Crystal, Symmetry, Functional, Remark, top zone-centre optical mode [cm^-1]
Au5Pb2O6, "P-31m, trigonal", SevenNet-0 (machine-learned potential), without LO-TO splitting, 450